DFT results

Formula, Space group, Case, Method, Remark, Isotropic part of the ¹⁷O hyperfine tensor [MHz], Electron–nuclear dipolar coupling constant T for ¹⁷O (A∥ = A_iso + 2T) [MHz], eQV_zz/h at the ¹⁷O nucleus [MHz], Integrated spin magnetization in the atom's Voronoi volume [electrons]
ordered Hf0.5Zr0.5O2, "Pc, No. 7", "gallium–nitrogen defect pair (Ga_Hf–N_O), polar orthorhombic phase, Hf and Zr in alternate (001) planes, charge +3, spin 1/2, on the O site with 1 Hf and 2 Zr at a mean 2.11 Å, about C1 symmetry, nucleus: O with 1 N at 1.35 Å, 1 Hf at 2.16 Å and 1 Zr at 2.36 Å, 1.35 Å from the atom with the most spin", DD-PBE0 on HSE06 geometries, -, -8.67, -21.3, -12.9, 0.113
m-ZrO2, -, "aluminum–aluminum defect pair (Al_Zr–Al_Zr), charge -1, spin 1/2, about C1 symmetry, nucleus: O with 1 Al at 1.96 Å and 2 Zr at 2.02 to 2.04 Å, 2.54 Å from the atom with the most spin", DD-PBE0 on HSE06 geometries, this charge is never the stable one, -5.97, -6.08, -0.69, 0.033